According to r2SCAN, a Ga atom (bonded to 5 O; 2.81 Å from the defect) at an O vacancy holding two H (charge 0; as two H on metals; the missing O was bonded to 1 In and 2 Ga; nearest metals Ga at 2.0 Å, Ga at 2.2 Å, In at 2.3 Å, Ga at 2.8 Å and Ga at 3.5 Å) in amorphous InGaO_x (In/Ga = 1/2) (remark: not checked against measurements; a learned potential made the glass; with the core hole its sign may differ) has a Ga 1s binding energy shift in the initial-state approximation, relative to the Ga mean in the pristine film of -0.22 eV and a Ga 1s binding energy shift without final-state effects, relative to the same atom in the absence of the defect of 0.09 eV.

At the PBEsol level, Mn diffusion along the (10-12)[1-210] symmetric tilt grain boundary in hcp Ru (remark: the same calculation in r2SCAN missed its lab check) shows a segregation energy, E_seg, with respect to the most stable bulk site in Ru (negative for attraction) of -0.53 eV.

According to r²SCAN ΔSCF on r²SCAN+rVV10 geometries, a C atom (in C3H7O; bonded to H, O and 2 C) of the adsorbed product of the step Ti(OiPr)4 → Ti(OiPr)3* + OiPr* on bare monoclinic HfO2(-111) (coverage 0.76 per nm²) (remark: its lab check passed, but had no case like this; the product may have lower forms) has a binding energy E_b of the carbon 1s level with respect to the vacuum level of the surface without adsorbates (calibrated to one measured line) of 291.20 eV.

At the HSE06 level, the Si_2Ge≡Ge• dangling bond with added F, near the SiO2/relaxed Si0.75Ge0.25(001) interface (Si0.75Ge0.25 side of interface 1, d = 0.9 Å) (remark: one site in one model; one charge is only metastable; a lower structure may be missing; the passivant doesn't stay bonded at the defect; the defect moves or rebonds away from this site; this method missed its lab check) shows a 0/-1 trap level above the Si0.75Ge0.25 valence band edge of 1.73 eV, a 0/-2 trap level above the Si0.75Ge0.25 valence band edge of 1.54 eV and a -1/-2 trap level above the Si0.75Ge0.25 valence band edge of 1.34 eV.

At the PBEsol level, the band of the torsion of OH bonded to Si (one mode per cell) at the reacting site after the step O-H* + HfCp2Cl2 → O-Hf(C5H5)2Cl* + HCl on alpha-cristobalite SiO2 (101) surface carrying 4.9 × 10¹⁴ single silanols/cm² (computational cell 1.6 nm² in area) (remark: not checked against measurements; the product may have lower forms; less sure, as it couples to atoms that were held) shows a per-cell infrared absorption intensity for light polarized normal to the surface of 2.6 km/mol.

According to r²SCAN-D4//ωB97X-D3(BJ), the gas-phase reaction BCl(OH)2 + H2O → B(OH)3 + HCl has a ΔH_rxn at 298 K of -40.5 kJ/mol.

According to r2SCAN, Sc on La's site in hexagonal La2O3 [P-3m1] (net spin 1 μB at charge +1 and 0 μB at charge 0) (remark: one charge would lose its carrier to a band; from an extrapolated curve; such values missed their lab check) has a Franck–Condon energy E_FC in final charge state +1, from the ground-state geometry of initial charge state 0 of 0.52 eV and a Huang-Rhys parameter for charge state +1, from the relaxed geometry of charge state 0 of 20.

According to PBEsol, Si diffusion along the coincidence interface of W(001) with TiN(001) (8:9 heterointerface supercell, azimuthal angle 45°, misfit strain of -0.2% and -0.2% accommodated in TiN) (remark: the same calculation in r2SCAN missed its lab check; an idealized interface) has an E_m(Si_W–V_W) along [010] of 2.69 eV, an E_m(Si_W–V_W) along [-100] of 2.69 eV, an activation energy for migration of the Si interstitial or interstitialcy along [010] of 3.29 eV and an activation energy for migration of the Si interstitial or interstitialcy along [-100] of 3.21 eV.

According to r2SCAN, a freestanding 1.06-nm-thick (01-12)-oriented thin film of trigonal Al3Pt2 [P-3m1] (15-layer slab at 300 K, current in the [2-1-10] direction, from site projections within atomic spheres) has a relative contribution of atomic layer 1 from the top (aluminum) to the ballistic conductance of 1.8 %, a fraction of the ballistic conductance carried by layer 2 from the top (Al/Pt) of 19.1 %, a relative contribution of atomic layer 3 from the top (aluminum) to the ballistic conductance of 2.1 %, a relative contribution of atomic layer 4 from the top (aluminum) to the ballistic conductance of 1.2 %, a fraction of the ballistic conductance carried by layer 5 from the top (Al/Pt) of 15.8 % and a relative contribution of atomic layer 6 from the top (aluminum) to the ballistic conductance of 1.1 %.

At the optB88-vdW//rev-vdW-DF2 level, the bond-breaking step HCOOH* → HCOO* + hydrogen adatom on molybdenum (110) with a preadsorbed (CH3)3CN density of 2.9 nm⁻² (slab area 1.75 × 10⁻¹⁴ cm² per cell) (remark: not checked against measurements) shows a ΔE of reaction with adsorbates at infinite separation of -1.45 eV.

At the r2SCAN level, an O atom (bonded to 2 In and 2 Zn; 2.94 Å from the defect) at an O vacancy (charge 0; the missing O was bonded to 2 In and 2 Zn; nearest metals In at 1.5 Å, Zn at 2.0 Å, In at 2.5 Å, Zn at 2.5 Å and Zn at 3.3 Å) in amorphous InZnO_x (In/Zn = 1/5) (remark: not checked against measurements; a learned potential made the glass; includes a lasting rearrangement of the glass; with the core hole its sign may differ) shows an O 1s binding energy shift in the initial-state approximation, relative to the O mean in the pristine film of -0.12 eV and an O 1s binding energy shift without final-state effects, relative to the same atom in the absence of the defect of 0.14 eV.

According to PBEsol, one adsorbed O atom on an W(211) substrate has a shortest distance to an W atom at the transition state of the lowest-barrier hop of 1.74 Å, a transition-state height above the clean surface's topmost atom, for the lowest-barrier hop of 1.92 Å, a q_Bader at the saddle point of the easiest hop of -0.90 e and an unsigned Hirshfeld spin moment of the adatom in the transition state for the easiest hop of 0.00 μ_B.